Calculated properties

PdPtSi₂ in P2₁/m was studied in GGA-PBEsol, where its shortest Pd–X distance (X in the first shell) equals 2.419 angstrom and its maximum first-shell Pd–neighbour separation r_max equals 2.872 angstrom.

Fe3Co8Pd in P2/m was studied in GGA-PBEsol, where its shortest Pd–X distance (X in the first shell) equals 2.501 angstrom and its maximum first-shell Pd–neighbour separation r_max equals 2.556 angstrom.